Computed values

According to PBEsol, F substituting for O in Cs4RhO4 (I4/m) (1 in 16) (remark: not the ground state; doubtful: two programs disagree under PBEsol) has a total magnetization of the cell of 9 Bohr magnetons. According to r2SCAN, orthorhombic CuNi2In (Cmcm) has a calculated density of 9.471 g cm⁻³, a mean NN distance of 2.529 Å, a cell parameter a of 5.415 Å, a unit-cell edge length b of 9.017 Å, a lattice constant c of 4.248 Å and a Cu–neighbour distance averaged over the 12 closest atoms of 2.632 Å. According to r2SCAN, tetragonal Mn2AgAl3 (P4/mmm) has a cell parameter a of 2.767 Å and a lattice constant c of 11.25 Å. At the HSEsol level, the Ag_Bi[0] defect (site 2 of 2) in rhombohedral PtAgBi2O6 (R3) (30-site supercell) (remark: doubtful: the average over energy may be far from the value at the Fermi level itself, and can even change the other way) shows a density of states N(E) averaged over approximately E_F ± 0.4 eV of 0.114 states/eV per atom. According to HSE06, a (11-20)-oriented surface of rhombohedral Hf2GaN (R3m) (6.3 Å slab) has a density of states N(E) averaged over approximately E_F ± 0.2 eV of 0.410 states/eV per atom. According to MGGAC, tetragonal MgPd4Zn2Ga (P4/mmm) has a density of states N(E) averaged over approximately E_F ± 0.4 eV of 0.304 states/eV per atom. According to r2SCAN, a (010)-oriented surface of monoclinic Cd5HgO6 (C2/m) (5.0 Å slab) has a work function φ of 4.59 eV. According to r2SCAN, the Cd_Al defect (site 1 of 3) in orthorhombic MnAl6 (1 out of 36) has a density of states N(E) averaged over approximately E_F ± 0.4 eV of 0.337 states/eV per atom.